Y6Bi2As3Te [C2/m] | r²SCAN+rVV10 | C11: 166 GPa | C12: 24.9 GPa | C13: 28.8 GPa | C22: 132 GPa | C23: 61.7 GPa | C33: 129 GPa
Zn₃Au₂Y [#12] | r²SCAN | R(450 nm): 58 % | R(550 nm): 60 % | R(633 nm): 70 % | R(650 nm): 71 %
ZnRh₂Sc₃ [#123] | r²SCAN | volume-specific absorption cross-section σ_abs/V of a small sphere in H₂O (400–700 nm): 22 μm²/μm³ | volume-specific absorption cross-section σ_abs/V of a small sphere in H₂O (700–1350 nm): 6.5 μm²/μm³
NiPd6Pt [P4/mmm] | HSE06 | theoretical band gap: 0.00 eV
ZnLa₂SrO₅ [#140] | r²SCAN | valence-band separation Ev1 − Ev2: 0.00 eV
Zr2Ru3Bi2 [R3m] | r²SCAN | valence-band separation Ev1 − Ev2: 0.00 eV
Tl₅SbS₄Cl₂ [#38] | r²SCAN+rVV10 | dNN(Sb–S): 2.34 Å | dNN(Tl–S): 2.96 Å | dNN(Tl–Cl): 3.01 Å
CdPd₂P₂O₈ [#70] | HSE06 | theoretical band gap: 2.63 eV
Pt₉Cr₂Ge [#123] | r²SCAN | magnetic polarization J: 0.41 T | electron spin polarisation at εF: 39 %
C30H24MnN4O8 [P-1] | r²SCAN+rVV10 | pressure coefficient of the band gap dE_g/dP: -142 meV/GPa | theoretical V(dE_g/dV): 1.91 eV | theoretical aV (lowest direct gap): 1.91 eV | relative change in magnetic moment per unit volumetric strain, (dM/M)/(dV/V): -0.01 | bulk modulus of elasticity: 13.4 GPa
SnAg₃Mg₂ [#10] | r²SCAN | dNN(Mg–Ag): 2.83 Å | dNN(Ag–Sn): 2.90 Å
Ru5CuAl6 [Immm] | r²SCAN | R(450 nm): 43 % | R(550 nm): 44 % | R(633 nm): 45 % | R(650 nm): 45 %